Simulation summary

compound  case  functional  mean length of the Be atom's bonds to the host (in the top atomic layer) [Å]  mean length of the Be atom's bonds to the host (in the second atomic layer) [Å]  mean length of the Be atom's bonds to the host (in the third atomic layer) [Å]  mean length of the Be atom's bonds to the host (in the fourth atomic layer) [Å]  mean length of the Be atom's bonds to the host (in the sixth atomic layer) [Å]
unpassivated clean InN(10-10) surface  neutral Be atom on In's site, 1.61 nm² cell  r2SCAN+rVV10  1.70  1.80  1.85  1.86  1.87